Simulation summary

Compound, Space group, Case, Theory, Remark, Result
Pd10Au2SeS, I4/mmm, "+2% uniaxial strain along [001], other dimensions held", GGA-PBEsol, doubtful: two programs disagree under PBEsol, E_strained − E_unstrained 4.215 meV per atom
In2O3 (indium(III) oxide), "Cmc2_1, No. 36", "biaxially strained by +3% in the (001) plane, cell otherwise fixed", r2SCAN meta-GGA, -, E_strained − E_unstrained 13.64 meV per atom; average in-plane stress (tensile positive) 3.728 GPa